DFT results

## SrCo2(HAsO4)(AsO4)(OH)·H2O (No. 14)
r2SCAN+U results
largest spin moment within a sphere: 2.63 μB
mean spin splitting in the top 1 eV of filled states: 0.004 eV
mean spin splitting in the bottom 1 eV of empty states: 0.009 eV
best other order less best altermagnet: 0.0 meV per magnetic atom

## OsIBr3 (Cc)
r2SCAN+rVV10 results
hole mass (at 3° from c): 1.8 m_e
hole mass (along b): 7.4 m_e
hole mass (at 3° from the normal to the bc plane): 14 m_e

## HoCu4Cd (No. 216)
r2SCAN results
shear modulus: 55.2 GPa
Young's modulus: 143 GPa
Poisson ratio: 0.30
density: 9.77 g/cm³
hydrostatic bulk modulus: 117 GPa
universal anisotropy index: 0.13

## Ti2Al4C5 (R-3m)
r2SCAN results
mean Bader basin volume (Ti): 8.3 Å³
mean Bader basin volume (Al): 4.1 Å³
mean Bader basin volume (C): 17.4 Å³

## BaSrPtO3 (No. 12)
r2SCAN+SOC results
valence spin splitting: 0.00 meV
valence spin splitting coefficient α: 0.00 eV Å
conduction spin splitting: 0.00 meV
conduction spin splitting coefficient α: 0.00 eV Å

## EuPdPt (No. 74)
r2SCAN results
site moments (Eu): 6.84 μB
site moments (Pd): -0.05 μB
site moments (Pt): -0.07 μB

## Ca2CoRh4B4 (Fmmm)
r2SCAN results
formation energy: -0.60 eV per atom

## BaCoRuO5 (No. 2)
r2SCAN+U results
nearest neighbours (Co–O): 1.84 Å
nearest neighbours (Ru–O): 1.92 Å
nearest neighbours (Ba–O): 2.67 Å